RPBE-D3//r2SCAN+rVV10 predicts that H$_{2}$O$_{2}$(ads) on a-SiO$_{2}$, Si-CH$_{3}$ site density 4.1 /nm² (coverage 0.69 per nm², intact) (remark: not checked against measurements; one small patch, and a learned potential made the glass; at best metastable, as a reacted form is lower in r2SCAN+rVV10) has an adsorption energy (negative if bound) of -0.38 eV.